Task: estimate the r2SCAN (VASP) result for P substituting for As at the (110) antiphase boundary in cubic AsGa [F4̄3m, no. 216] (after a lateral shift from the ideal structure, charge state 0).
Answer: phosphorus Bader net charge at the nearest site to the fault plane -0.6 e, distance from P on the site closest to the fault plane to its nearest As neighbor 2.354 angstrom, P off-site displacement (site nearest the fault plane) 0.03 angstrom, Bader charge on P in the bulk-like region far from the fault -0.8 e, shortest P–Ga bond length far from the fault 2.396 angstrom and P off-site displacement (far from the fault plane) 0.00 angstrom

Q: What does ωB97M-V//r2SCAN+rVV10 give for the reaction [C6H6N]* + Hf(MeCp)2Me(OMe) → Me* + [C6H6N]Hf(MeCp)2(OMe) (Hf(MeCp)2Me(OMe) = methoxo(methyl)bis(methylcyclopentadienyl)hafnium) at a full inhibitor layer of aniline (bound by aniline + OH* → C6H6N* + H2O; 4.2 per nm²) on a-HfO₂ with a surface OH coverage of 6.7 per nm² (surface cell area 1.19 nm²) (remark: not checked against measurements; one patch of a glass that a learned potential made)?
A: The E(adsorbed products) − E(separated reactants) is -0.69 eV and the ΔE, separated reactants → separated products is 0.44 eV.

Q: What does harmonic transition-state theory on rev-vdW-DF2 give for the surface reaction Al(N(CH₃)₂)(CH₃)(ads) → Al(N(CH₃)₂)(ads) + CH₃(ads) on the Al termination of Al₃Ti(110) (remark: this method missed its lab check on barriers)?
A: The log10 of the rate constant of the forward reaction in s⁻¹ at 200 °C is 0.5, the log10 of the rate constant of the forward reaction in s⁻¹ at 300 °C is 2.7, the log10 of the rate constant of the forward reaction in s⁻¹ at 400 °C is 4.2 and the log10(k_rev/s⁻¹) at 300 °C, per site at unit coverages is 10.5.

Task: estimate the RPBE//rev-vdW-DF2 result for the elementary step CHCHCHCCHCHC* + * → CCHCHCCHCHC* + H* on Rh(211).
Answer: transition-state energy relative to the adsorbed reactant 0.12 eV

Task: estimate the ωB97X-D3(BJ) result for the gas-phase oxidative-addition TS for RuH₂(PF₃)₃ + H₂ → RuH₄(PF₃)₃ (singlet PES, step 2/2).
Answer: modulus of the imaginary frequency ω‡ 53 cm⁻¹ and Hirshfeld group charge Q of the atoms originating from the first reactant 0.09 e

Q: What does r2SCAN on r2SCAN+rVV10 geometries give for a Mo atom (in Cl2HMoO2; bonded to 2 O, H and 2 Cl, and to Si of the surface) of reacted MoO2Cl2 (split into Cl2MoO (on H and Si) and O (on Si)) on Si(111) with a full monolayer of H, one bound to each top Si atom (coverage 0.87 × 10¹⁴ cm⁻²) (remark: other products may be lower; less sure, as electrons probably drifted into a level that the hole pulls down)?
A: The final-state Bader charge of Mo, including the core-hole charge is 1.61 e and the Bader electrons gained by the adsorbate upon core-hole creation (overestimates the charge transfer) is 0.54.

Task: estimate the rev-vdW-DF2 result for the band of the Sn-F stretch of F bonded to Sn (6 modes per cell) on fluorinated rutile SnO2(110), with 4.7 terminal F and 4.7 bridging F per nm² (1.3 nm² surface cell).
Answer: average length of the stretching bonds 1.922 angstrom

Task: estimate the harmonic transition-state theory on rev-vdW-DF2 result for the reaction Al(C2H5)(EtCp)* → Al(EtCp)* + C2H5* on Al/Co-terminated CoAl(110) (remark: this method missed its lab check on barriers; the program warned about an electronic state).
Answer: log10 of the rate constant of the forward reaction in s⁻¹ at 200 °C -1.4, log10 of the rate constant of the forward reaction in s⁻¹ at 300 °C 0.8 and log10 of the rate constant of the forward reaction in s⁻¹ at 400 °C 2.4

Q: What does HSE06-D3(BJ)//r2SCAN+rVV10 with a ωB97M-V cluster correction give for the etch step (*O)3Si(CH3) + HF(g) + NH3(g) → (*O)3SiF + CH4(g) + NH3(g) (HF replacing CH3, with NH3 as the proton's relay) on a-SiO₂ with 4.1 Si-CH₃ groups/nm² (Si site, reactant r(Si-O) = 1.62, 1.64, 1.67 Å and r(Si-C) = 1.85 Å, rupture of the 1.85 Å bond, A_cell = 1.45 nm²) (remark: r2SCAN+rVV10 missed its lab check on barriers; a lower path may exist; may include the release of crowding strain; one patch of a glass that a learned potential made; one site of one small amorphous model)?
A: The E_act (adsorbed reactants → TS) is 2.31 eV, the barrier height relative to the separated reactants is 1.29 eV and the E_a,rev (from adsorbed products) is 3.37 eV.

Q: What does ωB97M-V//ωB97X-D3(BJ) give for gaseous Mo(NtBu)2Br (name: bromobis(tert-butylimido)molybdenum)?
A: The proportion of Mo 4d character in the vertically ionised molecular orbital is 64 %, the proportion of Mo 5s character in the vertically ionised molecular orbital is 18 %, the proportion of N 2p character in the vertically ionised molecular orbital is 9 % and the root-mean-square (RMS) radius of the orbital from which the electron is removed in vertical ionization is 1.5 angstrom.

Task: estimate the harmonic transition-state theory on r2SCAN+rVV10//rev-vdW-DF2 result for the W(110) surface reaction Cp + O → cyclo[CCHCHCHCH] + OH (all species adsorbed) (remark: the same calculation in rev-vdW-DF2 missed its lab check on barriers).
Answer: log10 of the forward rate coefficient in s⁻¹ per surface site at 200 °C, for unit coverages of the reactants -2.0, log10 of the forward rate coefficient in s⁻¹ per surface site at 300 °C, for unit coverages of the reactants 0.6, log10 of the forward rate coefficient in s⁻¹ per surface site at 400 °C, for unit coverages of the reactants 2.5 and log10(k_rev/s⁻¹) at 300 °C, per site at unit coverages 9.0

Task: estimate the r2SCAN+rVV10 result for one Al adatom on freestanding intact graphene with the in-plane lattice expanded by 6% biaxially (relaxed adsorption geometry).
Answer: electrons lost by Al according to Bader charge analysis 0.82 e and shortest Al-C distance 2.59 angstrom

Task: estimate the HSE06 result for Ca,O-codoped wurtzite Al₀.₇₅Sc₀.₂₅N with 4.17% of the cation sites occupied by Ca and 4.17% of the anion sites by O (zero external stress, random alloy modelled by one Al₃₄Sc₁₂Ca₂N₄₆O₂ SQS) (remark: this method missed its lab check).
Answer: calculated E_g (counting any defect levels) 4.44 eV

Task: estimate the ωB97M-V/SMD//B3LYP-D4 result for the first reaction intermediate formed when NH₃ breaks the Si-O bond of SiF₃-OSi(OH)₃ (a model cluster for SiO₂) in water (3 further explicit waters, etchant at 1 mol/L, associative path; at this point: adduct).
Answer: Wiberg bond index of the Si–O bond to the leaving group 0.70, net atomic charge of the silicon centre from intrinsic atomic orbitals 2.02 e, IAO charge on the leaving O -1.03 e and Si-N WBO (newly formed bond) 0.46

Task: estimate the ωB97X-D3(BJ) result for the gas-phase ligand exchange IrH(CO)4 + Al(CH3)3 → Ir(CH3)(CO)4 + AlH(CH3)2.
Answer: Ir-C distance (new bond, first product) 2.17 angstrom, Mayer bond order of the new Ir-C bond in the first product 0.79, Hirshfeld atomic charge of iridium in product 1 0.04 e, newly formed Al–H bond distance in product 2 1.59 angstrom, second-product Mayer bond order for the newly created Al–H bond 0.94 and Hirshfeld charge on Al in the second product 0.55 e

Task: estimate the HSE06 on r2SCAN geometries result for a Ga atom (neighbours O at 1.82, 1.84 and 1.86 Å; nearest metal Zn at 3.13 Å; 1.84 Å from the defect) with the most spin in its sphere at an O vacancy (charge +1; the missing O was bonded to 1 Ga and 2 Zn; nearest metals Ga at 1.8 Å, Zn at 2.0 Å, Zn at 2.2 Å, Zn at 3.0 Å and Ga at 3.6 Å) in low-density a-InGaZnO₄ (ρ = 5.24 g/cm³) (remark: not checked against measurements; a learned potential made the glass; this method's Ga and In couplings were 30 to 70% too small in two measured radicals; the isotropic part lacks core polarization; this form is never the stable one in HSE06).
Answer: ⁶⁹Ga isotropic hyperfine coupling constant 1361 MHz, smallest-magnitude principal component of the ⁶⁹Ga HFC tensor 1302 MHz, intermediate-magnitude principal value of the ⁶⁹Ga hyperfine tensor 1305 MHz and ⁶⁹Ga hyperfine coupling A_zz (largest-magnitude principal value) 1477 MHz

Task: estimate the r2SCAN result for Bi-substituted polar orthorhombic ZrO₂ with Bi on 6.25% of cation sites and 1.56% of the O sites vacant to compensate it (unstressed, one Zr₃₀Bi₂O₆₃ special quasi-random structure, single-domain, long axis labelled 1, positive 3 along the polarization relative to the fluorite parent phase) (remark: not checked against measurements).
Answer: elastic stiffness constant C44 81 GPa, elastic stiffness constant C55 73 GPa and elastic stiffness constant C66 105 GPa

Q: What does ωB97M(2)//PBE0-D3(BJ) give for the gas-phase reaction Ga(OMe)3 + NH3 → Ga(NH2)(OMe)2 + MeOH (remark: not checked against measurements)?
A: The ΔH_rxn at 298 K is 15.3 kJ mol⁻¹.

Task: estimate the HSE06 (relaxed in HSE06) + transition-state theory with r2SCAN prefactors result for a-In-Zn-O (In:Zn = 5:1) containing an H_i defect (174-atom cell, configuration 4) (remark: a learned potential made the glass; the activation energy is too high, to judge by measurements).
Answer: activation energy E_a for diffusion of the defect with charge +1 between 100 and 400 °C 1.33 eV and log10 of the Arrhenius prefactor of the diffusivity in cm²/s for charge +1 between 100 and 400 °C -1.7

Task: estimate the PBE0-D3(BJ) result for the gas-phase reaction Co(CO)2(NO)(PEt3) → Co(CO)(NO)(PEt3) + CO (remark: this method missed its lab check; the functionals disagree widely).
Answer: bond dissociation energy at 298 K (as an enthalpy) 157.2 kJ mol⁻¹ and reaction entropy at 298 K and 1 bar 169 J/(mol K)

Task: estimate the rev-vdW-DF2 result for the reaction Mo(acac)* → Mo(CH3C(O)CC(CH3)O)* + H* on Mo(110) (acac: acetylacetonate) (remark: this method puts whole depositions too far uphill).
Answer: reaction energy at infinite separation of the adsorbed species -0.36 eV

Q: What does RPBE give for a Co-for-Si substitution in hexagonal Si₂V [P6₂22, no. 180] (remark: it's magnetic in only some functionals)?
A: The local magnetic moment of the Co defect atom, positive when parallel to the cell's total moment is 0.92 Bohr magnetons.

Task: estimate the r2SCAN+rVV10 with PBEsol's Born charges and ε∞ result for TiO₂ in the rutile structure with La on 2 of the Ti sites and 1 O site left vacant in 8 formula units (lowest-energy configuration found, (001) film under 0% biaxial strain, space group P1, ideal rutile axes with a ≤ b, single domain, constant strain, 0 K) (remark: this method missed its lab check; the rutile cell is partly reconstructed; undoped rutile TiO2 comes out much too soft).
Answer: smallest principal component of the static permittivity tensor 13.7, intermediate principal static dielectric constant 25.6 and highest principal value of the static permittivity tensor 32.0

Task: estimate the HSE06 (relaxed in HSE06) result for a-Ga-Zn-O (Ga:Zn = 5:1) containing an H_i defect (174-atom cell, configuration 3) (remark: a learned potential made the glass; not checked against measurements; the RPA puts such levels lower in energy).
Answer: level depth E_C − ε(+1/-1) with each charge at its own most stable site (charge -1 limited to the hydride form) -0.22 eV and defect level +1/-1 below E_C (positive = below the CBM), with each charge state at its minimum-energy site -0.22 eV

Q: What does rev-vdW-DF2 give for CH₄* dissociation to CH₃* + H* over Si-terminated TiSi(210) (lattice constants b < c < a) (remark: this method missed its lab check)?
A: The transition-state energy relative to the adsorbed reactant is 1.13 eV and the E_TS relative to the gas-phase reactant is 0.88 eV.

Q: What does r2SCAN give for a C vacancy near the interface of SiO2 on 4H-SiC(11-20) (0.8 Å into the 4H-SiC from interface 2, at a site bonded to 1 O + 3 Si) (remark: one site in one model; one charge is only metastable; the defect moves or rebonds away from this site; includes a wider rearrangement of the stack; the same calculation in HSE06 missed its lab check)?
A: The ε(0/-1) − E_VBM, 4H-SiC is 3.31 eV.

Q: What does RPBE//rev-vdW-DF2 give for SiBrCl₂ adsorbed on tetragonal MoSi₂(110) with mixed Mo/Si termination (remark: the same calculation in rev-vdW-DF2 missed its lab check)?
A: The reaction energy of formation from gaseous HCl, SiH₄, HBr and H₂ is -2.78 eV.

Q: What does PBEsol on HSE06 geometries give for N on O's site in rutile GeO2 [P42/mnm] (charge +2, spin 1/2, about C1 symmetry, nucleus: Ge with 5 O at 1.83 to 1.91 Å and 1 N at 2.04 Å, 2.04 Å from the atom with the most spin) (remark: this charge is never the stable one; the isotropic part lacks core polarization)?
A: The ⁷³Ge isotropic HF parameter a is 7.39 MHz and the b(⁷³Ge) (hyperfine tensor with A∥ = a + 2b) is 0.16 MHz.

Q: What does r2SCAN+rVV10 give for a surface Ni atom (bonded to 6 Al and 4 Ni, and to C of the adsorbate; level with the adsorbate-free surface's top heavy atom; one of 2 alike) beside intact adsorbed Cr(CO)6 on clean (110) surface of NiAl (coverage 1.08 × 10¹⁴ cm⁻²) (remark: at best metastable, as a reacted form is lower)?
A: The smallest bond length d(Ni–Al) is 2.49 angstrom, the maximum bond distance r_max(Ni–Al) is 2.57 angstrom, the shortest Ni–Ni bond length is 2.88 angstrom, the d_max(Ni–Ni) is 2.93 angstrom and the interatomic distance of the Ni-C bond (substrate to adsorbate) is 1.82 angstrom.

Q: What does r2SCAN give for an O atom (bonded to 2 Ga and 1 Zn; 2.89 Å from the defect) at interstitial H (charge +1; as a hydroxyl; nearest metals Zn at 2.2 Å, Ga at 2.5 Å, Ga at 2.8 Å, Zn at 2.8 Å and In at 3.0 Å) in a-In–Ga–Zn–O with cation ratio In:Ga:Zn = 3:1:2 (remark: not checked against measurements; a learned potential made the glass; without the cell's charged background, about 0.2 eV higher per unit of positive charge; with the core hole its sign may differ)?
A: The initial-state oxygen 1s core-electron binding energy minus its mean value in the film without defects is -0.12 eV and the ΔE_B(O 1s, initial state) with respect to the same site in the defect-free cell is 0.02 eV.

Task: estimate the r2SCAN result for an H atom (of a hydroxyl; nearest O at 1.019 and 1.58 Å; its O has Ga at 1.87 Å (which has 4 O), In at 2.07 Å (6 O)) at interstitial H (charge +1; as a hydroxyl; nearest metals Ga at 2.4 Å, In at 2.6 Å, In at 2.9 Å, In at 2.9 Å and In at 3.1 Å) in amorphous In-Ga-Zn oxide (In:Ga:Zn = 3:2:1) (remark: such values missed their lab check, which had only other elements; a learned potential made the glass; includes a lasting rearrangement of the glass).
Answer: ²H C_Q 0.152 MHz and EFG asymmetry parameter η 0.12

Task: estimate the scalar-relativistic MP2 result for the isolated neutral S–Te diatomic system (lowest electronic state found, relative to the separated-atom limit) (remark: not checked against measurements).
Answer: energy relative to the separated atoms at R = 0.45 Å 2036.8 eV, energy relative to the separated atoms at R = 0.5 Å 1523.7 eV, energy relative to the separated atoms at R = 0.6 Å 908.4 eV, energy relative to the separated atoms at R = 0.7 Å 544.5 eV, energy relative to the separated atoms at R = 0.8 Å 334.9 eV and energy relative to the separated atoms at R = 0.9 Å 215.2 eV